Compound, System, Method, Remark, Partial charge of the attacked silicon from Bader analysis [e], Bader charge on the leaving Si atom [e], net atomic charge of the molecule's O from Bader analysis [e], Bader charge on the transferred H atom [e]
hydrogenated amorphous silicon carbide (SiC:H) with 42% H (modelled as Si40C44H60), "reaction Si-Si + CH3OH → Si-OCH3 + H-Si of one molecule with one Si-Si bond, at one 2.47 Å bond picked as typical, with the attacked Si bonded to 3 C and 1 Si, and the leaving Si to 3 C and 1 Si at angles of 94°, 119° and 126° to the bond, in the product", r2SCAN+rVV10, the glass is a bond-switching model, 2.85, 2.74, -1.44, -0.65